Simulation summary

Formula; Space group; System; Functional; Remark; Result
bare Mo(110) slab; -; W atom (bonded to O and 4 Cl, and to 4 Mo of the surface) of intact adsorbed WOCl4, coverage 0.89 × 10¹⁴ cm⁻²; r²SCAN on r²SCAN+rVV10 geometries; "partly dissociated, with a bond stretched by over 18%; at best metastable, as a reacted form is lower"; "initial-state Bader charge of W (no core hole) 1.23 e; Bader charge of W with the core hole (hole charge included) 0.82 e; adsorbate's uptake of Bader electrons in response to core ionisation (overstates the charge transfer) 1.23"
sapphire (Al2O3); -; complex formed by chlorine incorporated on the oxygen sublattice and lanthanum incorporated on the aluminum sublattice, in the q = +1 charge state; r²SCAN; -; "O Bader charge (mean of 2 atoms, 2.2 Å from defect centre) -1.58 e; O Bader charge (mean of 2 atoms, 2.3 Å from defect centre) -1.62 e; Bader charge on a single Al atom at 2.5 Å from the defect centre 2.49 e; Bader charge on a single Al atom at 2.6 Å from the defect centre 2.50 e; Bader charge on a single O atom at 2.7 Å from the defect centre -1.66 e; Bader charge on a single Al atom at 3.1 Å from the defect centre 2.49 e"
pristine GaN(10-10); -; intact adsorbed hexafluoroacetylacetone (enol), coverage 1.01 × 10¹⁴ cm⁻²; r²SCAN on r²SCAN+rVV10 geometries; at best metastable, as a reacted form is lower; E_vac(with adsorbate) − E_vac(without adsorbate) 0.58 eV
bare W(110) slab; -; C atom (bonded to 3 C, and to W of the surface) of intact adsorbed (2,4-dimethylpentadienyl)(ethylcyclopentadienyl)ruthenium, coverage 0.88 × 10¹⁴ cm⁻²; r²SCAN+rVV10; partly dissociated, with a bond stretched by over 18%; "d_min(C–C) 1.51 angstrom; length of the longest carbon–carbon bond 1.52 angstrom; C–W bond length to the surface 2.22 angstrom; height h above the top non-H atom of the adsorbate-free slab 2.2 angstrom"
zircon-type ZrSiO4; -; complex formed by yttrium incorporated on the zirconium sublattice and yttrium incorporated on the zirconium sublattice, most stable configuration of each charge state; DD-r²SCAN; "the spin is unsure; the supercell may bias an open shell's anisotropy; not checked against measurements"; "strain derivative of the formation energy in charge state 0 under tensile biaxial strain in the (001) plane -370 meV/%; strain derivative of the defect formation energy for uniaxial stress along [100] (tensile strain positive), charge state 0, minimum over defect orientations -236 meV/%; strain derivative of the defect formation energy for uniaxial stress along [100] (tensile strain positive), charge state 0, maximum over defect orientations -116 meV/%"
TS of the protolysis Ga(C2H5)I2(g) + HI(g) → GaI3(g) + C2H6(g); -; on the singlet surface; ωB97X-D3(BJ); -; "Ga···C separation in the bond undergoing cleavage 2.07 angstrom; Mayer bond order of the breaking Ga–C bond 0.76; H···I separation in the bond undergoing cleavage 1.81 angstrom; Mayer bond order of the breaking H–I bond 0.59; interatomic distance R(Ga-I) of the incipient bond 2.77 angstrom; MBO of the forming Ga–I bond 0.49"
amorphous In-Zn-O with In:Zn = 5:1; -; "In atom (bonded to 5 O; to 6 O without the defect; 2.63 Å from the defect) at an O vacancy (charge +2; the missing O was bonded to 4 In; nearest metals In at 2.1 Å, In at 2.4 Å, In at 2.6 Å, In at 3.1 Å and In at 3.1 Å)"; HSE06 on r²SCAN geometries; "such values missed their lab check, which had only other elements; a learned potential made the glass"; ¹¹⁵In quadrupolar coupling constant C_Q 179 MHz
HfO2 in the amorphous state; -; one triplet O2 molecule, deepest energy well in a single cell, centered 1.62 Å from the closest atom of the undisturbed matrix, with a closest contact of 2.27 Å between O and Hf; r²SCAN+rVV10; "not checked against measurements; a learned potential made the glass; bonds of the glass change; the search can miss sites where the gas takes an electron or reacts"; "solution energy (relative to the free gas, negative if bound) 1.73 eV; ΔZPE of dissolution 0.06 eV"
dissociation of SiHBr2* into SiHBr* and Br* on Si-terminated hexagonal MoSi2(10-11); -; -; r²SCAN+rVV10//rev-vdW-DF2; "not checked against measurements; the surface itself rearranges; a bond is so stretched that an adsorbate may be little more than its pieces"; energy of reaction with all species adsorbed separately -0.57 eV
Bi_6/ML-MoTe2 (ML = monolayer); -; unreacted with the surface; GGA-PBEsol; "the same calculation in r2SCAN+rVV10 missed its lab check; the flat form isn't level"; heaped or upright form energy, taken relative to the flat-lying form -1.76 eV
clean rutile SnO2(110); -; ordered monolayer of the phosphonic acid C6H6F9O3P (R-PO(OH)2 → RPO3H* + H*, R = 1H,1H,2H,2H-perfluorohexyl, H* on a surface anion), molecular coverage 2.33 nm⁻², 1 per periodic cell; r²SCAN+rVV10 on rev-vdW-DF2 geometries; "this kind of calculation missed its lab check; sensitive to the slab's thickness; such changes were mostly too negative; protons moved, so the layer isn't quite the equation's product"; work function shift ΔΦ on coating (vacuum-level step, excluding band bending) -0.05 eV
aqueous Si–N bond cleavage by F⁻ at a Si(OH)-NH corner site of the Si4(NH)6 cage model of silicon nitride (other corners H-terminated); -; associative attack at 1 molar etchant, with 3 more water molecules included explicitly; ωB97M-V/SMD//B3LYP-D4; "this method missed its lab check; ωB97M-V's Si-N barriers are far below those from measured etch rates"; "decadic logarithm of the Eyring–Polanyi rate per bond in s⁻¹ at 25 °C with etchant at 1 mol dm⁻³ 3.3; log10 k_Eyring (second order, per bond, k in L mol⁻¹ s⁻¹, dilute limit, 25 °C) 3.3"
tetragonal N1 W2; I4_1/amd, tetragonal; freestanding NW (wire axis ∥ [001], D = 0.59 nm), longitudinal transport at 300 K, one 18-atom W12N6 unit per period; PBEsol on rescaled r²SCAN geometries; "not checked against measurements; functionals differ widely on its moments; very sensitive to the Fermi level"; "ballistic conductance G_b with E_F shifted by -0.2 eV 2.67 G₀; ballistic conductance G_b with E_F shifted by -0.1 eV 1.79 G₀; ballistic conductance G_b with E_F shifted by +0.1 eV 1.23 G₀; ballistic conductance G_b with E_F shifted by +0.2 eV 1.26 G₀"
aluminum vacancy near the Al2O3/Al0.25Ga0.75N(0001) interface; -; 0.8-Å depth in Al0.25Ga0.75N relative to interface 1, (0001) (Ga-polar) Al0.25Ga0.75N face adjoining Al2O3, bonded to 3 N plus 1 O atoms; TASK; "one site in one model; includes a wider rearrangement of the stack; not converged with the cell's size; a broken-symmetry spin state; the same calculation in HSE06 missed its lab check"; "effective correlation energy U (negative for negative-U behavior), charge state +1 0.90 eV; effective correlation energy U (negative for negative-U behavior), charge state 0 -1.57 eV"
bixbyite In2O3; -; carbon incorporated on the oxygen sublattice, total magnetization (μB): 0 for q = +6, 1 for q = +5; r²SCAN; "it has rearranged away from the named sites; one charge is never the lowest (negative U); an unsure charge correction; such energies were too low in their lab check"; vertical optical ionization energy, electron to the conduction band, initial charge state +5 1.55 eV
α-cristobalite SiO2(101) with 4.9 single silanols per nm²; -; "reaction O-SiHMe2* + H2O → O-SiMe2(OH)* + H2 (co-reactant's ligand exchange; following O-H* + SiH2Me2 → O-SiHMe2* + H2; the grafted Si is bonded to one O of the surface), 1.63 nm² cell"; HSE06-D3(BJ)//r²SCAN+rVV10 with a CCSD(T) cluster correction; not checked against measurements; "adsorption energy prior to reaction (negative values indicate binding) -0.62 eV; net energy change from isolated reactants to isolated products -1.35 eV; energy of the adsorbed products relative to the separated reactants, prior to desorption -1.43 eV; desorption energy of the gas-phase product 0.08 eV"
SiF4 adsorbed on bare bixbyite Y2O3(111); -; coverage 0.52 per nm², intact; r²SCAN+rVV10; at best metastable, as a reacted form is lower in r2SCAN+rVV10; "surface deformation energy 1.05 eV; ΔE_def of the adsorbate 3.79 eV; interaction energy of the deformed adsorbate and surface -7.30 eV; nonlocal dispersion contribution to the adsorption energy -0.29 eV; change in vibrational zero-point energy (ZPE) due to adsorption 0.02 eV; harmonic wavenumber of the highest-frequency adsorbate mode 966 cm^-1"
[Sn(C2H4NO2)(OH)(H2O)](aq); -; "distorted seesaw, singlet, ligand bound by 1 amine N and 1 carboxyl O; ligand, in any protonation state: glycinate"; B3LYP-D4/C-PCM with no outer waters; -; "Sn–O(carboxyl) distance 2.275 angstrom; d(Sn–N_amine) 2.355 angstrom; d(Sn–OH) 2.090 angstrom; tin–water bond length 2.758 angstrom"
As1 Ga1; -; iron in an interstitial position, charge +1, spin 3/2, about C3v symmetry, nucleus: Ga with 4 As at 2.45 to 2.47 Å, 4.74 Å from the atom with the most spin, mean of 3 alike; DD-PBE0 on HSE06 geometries; -; Voronoi atomic spin population ρ 0.005 electrons
freestanding (100)-oriented antipolar Pbca Hf0.5Zr0.5O2 thin film with a thickness of 6 cation layers; -; orientation given in the axes of a 10.0 × 5.2 × 5.1 Å cell, Hf planes alternating with Zr planes, 2 HCl per surface, in-plane cell area 27 Å²; r²SCAN+rVV10; not checked against measurements; "longitudinal surface stress along the 5.06 Å edge of the surface cell (negative if compressive) -1.83 N/m; surface stress f_⊥ (perpendicular to the 5.06 Å cell edge, positive for tension) -2.46 N/m; shear surface stress along the 5.06 Å cell edge (absolute value) 0.01 N/m"
neutral aqueous hydrolysis of Si(OH)3-F at the Si–F bond; -; no extra explicit H2O, [etchant] = 1 M, associative mechanism; ωB97M-V/C-PCM//B3LYP-D4; "this method missed its lab check; in ωB97M-V/SMD it lies below a neighboring minimum, so is no barrier from that side"; activation free energy from the separated reactants to the first transition state (Si–O bond formation) at 25 °C 34.1 kJ/mol
initially bare anatase TiO2(001), after replacing 5.5 O per nm² by 2 F each; -; reaction O(surface) + 2 HF(g) → 2 F(surface) + H2O(g), 1.28 nm² cell; RPA@PBEsol//r²SCAN+rVV10; "not checked against measurements; the starting surface has a lower form"; mean ΔE_rxn from zero up to this coverage -1.62 eV
gaseous Si(SiH3)2; -; name: bis(silyl)silicon; binary-encounter-Bethe (BEB) theory on Hartree-Fock orbitals with an ωB97M-V threshold; this method missed its lab check; maximum total electron ionization cross section σ_max 13.1 Å²
O vacancy holding one H in amorphous In-Al oxide (In:Al = 2:1); -; -; HSE; "a learned potential made the glass; not checked against measurements; in r2SCAN it would probably ionise first at some sites"; spread (1σ) over sites in the smallest single-hop diffusion barrier of H among the cations, charge state +1 0.38 eV
Sc/V-substituted TiO2 with the α-PbO2 crystal structure (1 Ti-site Sc and 1 Ti-site V per 16 f.u.); -; stress-free, lowest-energy arrangement identified; HSE06 on r²SCAN+rVV10 geometries; "the same calculation in r2SCAN+rVV10 missed its lab check; these methods wrongly put other TiO2 phases below rutile; the α-PbO2-type cell's phonons weren't tested"; E_rel (rutile reference) -12.2 meV per formula unit
4H-SiC(0001) with one H on each top Si atom, after adsorbing 4.1 HCl per nm²; -; in-plane supercell area: 0.98 nm2; r²SCAN+rVV10; "a rebuilt layer, which a real surface needn't reach; on the hexagonally stacked one of this polytype's two terraces"; "average Bader charge before modification on lifted surface C bonded to 1 added H -2.89 e; mean Bader charge of lifted surface C bonded to 1 H from the added atoms, after modification -1.52 e; initial mean length of the C–Si back bonds that survive modification, for surface C that ends up lifted and bonded to 1 added H 1.879 angstrom; average length of the intact C–Si back bonds after surface modification (lifted surface C bonded to 1 added H) 1.863 angstrom"
bare Co(0001) slab; -; C atom (bonded to 3 H and C) of intact adsorbed BuSH, coverage 1.19 × 10¹⁴ cm⁻²; r²SCAN ΔSCF on r²SCAN+rVV10 geometries; "not checked against measurements; at best metastable, as a reacted form is lower"; initial-state part of the C 1s shift (relative to C bonded to 3 H and C in gaseous BuSH, after adding the adsorbate-free surface's work function) 0.95 eV
monoclinic ZrO2; -; complex formed by fluorine incorporated on the oxygen sublattice and titanium incorporated on the zirconium sublattice, charge -1, spin 1, on the O site with 3 Zr at a mean 2.09 Å, about C1 symmetry, nucleus: O with 2 Zr at 1.99 to 2.07 Å and 1 Ti at 2.14 Å, 2.14 Å from the atom with the most spin; HSE; -; "¹⁷O principal hyperfine coupling constant (smallest in magnitude) 2.93 MHz; ¹⁷O HFC principal value A_ii (second largest in magnitude) 3.64 MHz; ¹⁷O A-tensor eigenvalue of largest magnitude 4.41 MHz; core-polarization contribution to the ¹⁷O isotropic hyperfine coupling constant -0.07 MHz"
NiCl2* dissociation to NiCl* + Cl* on the (100) face of Ni-terminated δ-Ni2Si, axes chosen so that b < a < c, carrying 9.6 O per nm²; -; periodic surface cell of 1.05 square nanometres; RPBE//rev-vdW-DF2; "the surface itself rearranges; an adsorbed state may be short-lived; it may split as it lands; the layer has a lower arrangement that the search missed; the barrier may be too high, as the path starts above the reactants' lowest state; the layer rearranges into a higher form than its reference, and a lower one may exist; may include a further rebuilding of the surface; the saddle is mainly another motion than the bond's breaking"; barrier height from the adsorbed reactant to the transition state 0.78 eV
Ga1 In1 O4 Zn1; -; oxygen recoil atom, layered, Ga/Zn ordering, b < a < c, PKA with 3 In and 1 Zn nearest neighbours, 182 atoms at 0 K, fired roughly 3° away from [100], 60° from the closest bond, track passing 0.9 Å from the In atom 3.9 Å ahead; r²SCAN molecular dynamics; -; "max. PKA displacement (E_PKA = 11.9 eV) 2.70 angstrom; max. PKA displacement (E_PKA = 13.1 eV) 3.05 angstrom; max. PKA displacement (E_PKA = 14.3 eV) 4.25 angstrom"
gaseous SbCl3(SMe2); -; name: trichloro(dimethyl sulfide)antimony; ωB97M-V without VV10//ωB97X-D3(BJ); not checked against measurements; static isotropic electronic polarizability α_iso 20.4 Å^3
second transition state in the aqueous cleavage of the Si-H bond of SiH2(GeH3)-H (a cluster model of SiGe) by NH2O⁻; -; "3 further explicit waters, etchant at 1 mol/L, associative path; at this point: Si-H breaks and H transfer"; B3LYP-D4/C-PCM; -; "distance between the central Si and the leaving H 2.086 angstrom; imag. freq. (abs. value) 708 cm^-1"